Calculated properties

| Compound | System | Theory | Remark | Result |
|---|---|---|---|---|
| a free-standing (010) film of 4 cation layers cut from polar orthorhombic (Pca21) HfO2 | polar axis c, in-plane lattice relaxed, with areas as cut, bare | r²SCAN+rVV10 | not checked against measurements | mean cation–anion bond length in cation layer 1 (numbered from the surface, average of the two faces) 2.075 Å; mean cation–anion bond length in cation layer 2 (numbered from the surface, average of the two faces) 2.134 Å |
| free-standing Hf0.5Zr0.5O2 slab (parent phase: polar orthorhombic Pca21, orientation: (011), cation layers: 8) | polarization along the c axis, alternating Hf/Zr layers, coverage of 1 HF per 37 Å² on each surface | r²SCAN+rVV10 | not checked against measurements; it may have no barrier to the lower form; only metastable | average bond distance in metal layer 1 counting from the positively polarised surface 2.080 Å; average bond distance in metal layer 2 counting from the positively polarised surface 2.147 Å; average bond distance in metal layer 3 counting from the positively polarised surface 2.119 Å; average bond distance in metal layer 4 counting from the positively polarised surface 2.127 Å; average bond distance in metal layer 5 counting from the positively polarised surface 2.118 Å; average bond distance in metal layer 6 counting from the positively polarised surface 2.127 Å |